Simulation summary

Crystal, Symmetry, System, Functional, Remark, Result
trigonal PtSc6Te2, P31m, "Sc_i^{0} center, 27-atom cell, from the pure elements", DFT-PBEsol, -, defect formation enthalpy ΔHf 3.37 eV
tetragonal CoRhSrAs2(100) surface, I-4m2, 3.9 Å film, HSE12, doubtful, work function 4.75 eV
monoclinic Ca4SrO5(010) surface, C2/m, 3.4 Å film, DFT (LDA), -, electron affinity 0.64 eV
orthorhombic Al5NP3As, Imm2, -, TASK, doubtful, conduction-band effective mass 0.47 m₀